DFT results

W2C (Pbcn) by RPBE -> D(E) averaged from about 0.4 eV below to about 0.4 eV above E_F 0.472 states/eV per atom